crystal  symmetry  case  theory  remark  result
Cu3In  Pm-3m, cubic  -  HSE06  -  electronic density of states near the Fermi level (within about 0.2 eV) 0.223 states/eV per atom; average Fermi velocity 14.62 10⁵ m/s
In2Al2PBi3  R3m, rhombohedral  -  r2SCAN  -  electronic density of states near the Fermi level (within about 0.2 eV) 0.082 states/eV per atom
Mg3La3Zn2Al  P-62m, hexagonal  -  r2SCAN  -  electronic density of states near the Fermi level (within about 0.2 eV) 0.740 states/eV per atom
Si3C  Imm2, orthorhombic  -3% equibiaxial strain in (001)  r2SCAN  -  electronic density of states near the Fermi level (within about 0.2 eV) 0.161 states/eV per atom; strain-induced change in total energy 20.79 meV/atom; mean in-plane normal stress in the tension-positive convention -7.019 GPa
W3Cr5  P4/mmm  -  mBEEF  -  electronic density of states near the Fermi level (within about 0.2 eV) 0.564 states/eV per atom
BaPt3P  P4mm, tetragonal  fixed SrPt3P cell  vdW-DF2  -  electronic density of states near the Fermi level (within about 0.2 eV) 0.605 states/eV per atom
Fe2Co  I4/mmm, tetragonal  pressurized to 8 GPa  HSE06  -  electronic density of states near the Fermi level (within about 0.2 eV) 0.254 states/eV per atom; spin polarisation in the vicinity of the Fermi level -12.00 %; largest atomic spin magnetic moment 3.147 μB
LaRu2GeP  I4mm, tetragonal  -1% equibiaxial strain in (001)  vdW-DF-C09  -  electronic density of states near the Fermi level (within about 0.2 eV) 0.471 states/eV per atom; strain-induced change in total energy 3.463 meV/atom; mean in-plane normal stress in the tension-positive convention -3.016 GPa
TiPt5  Cmmm  -  rev-vdW-DF2  -  electronic density of states near the Fermi level (within about 0.2 eV) 0.833 states/eV per atom
beta-TiBr3  P63/mcm  at 2 GPa  r2SCAN+D3(BJ)  doubtful: the k-mesh, or the interpolation on it, may be too coarse  electronic density of states near the Fermi level (within about 0.2 eV) 0.673 states/eV per atom; spin polarisation in the vicinity of the Fermi level 57.67 %; largest atomic spin magnetic moment 0.143 μB
IrPdHf2  Fm-3m, cubic  -  r2SCAN+rVV10  -  electronic density of states near the Fermi level (within about 0.2 eV) 0.719 states/eV per atom; average Fermi velocity 5.018 10⁵ m/s
Ta5Cu  Cmmm, orthorhombic  -  PBEsol  -  electronic density of states near the Fermi level (within about 0.2 eV) 0.717 states/eV per atom; G_H 55.91 GPa; VRH Young's modulus 153.7 GPa; Hill-averaged Poisson ratio 0.374; speed of sound (longitudinal, polycrystalline) 4.170 km/s; transverse elastic wave velocity in the polycrystal 1.871 km/s
Y3Pt2CuAl3  P-62m, hexagonal  -  TM  -  electronic density of states near the Fermi level (within about 0.2 eV) 0.603 states/eV per atom
YMo2B6  P6/mmm, hexagonal  -  PBEsol  -  electronic density of states near the Fermi level (within about 0.2 eV) 0.469 states/eV per atom; G_H 170.8 GPa; VRH Young's modulus 420.8 GPa; C11 533.4 GPa; C12 92.49 GPa; C13 194.8 GPa
Y3AuCu2  P4/mmm, tetragonal  -  r2SCAN+D3(BJ)+SOC  -  electronic density of states near the Fermi level (within about 0.2 eV) 0.546 states/eV per atom
B19 TiPt  -  uniaxially strained by +4.5% along [001], zero transverse strain  PBEsol  -  electronic density of states near the Fermi level (within about 0.2 eV) 0.962 states/eV per atom; average Fermi velocity 3.465 10⁵ m/s; strain-induced change in total energy 29.62 meV/atom; uniaxial tensile stress (negative in compression) 12.98 GPa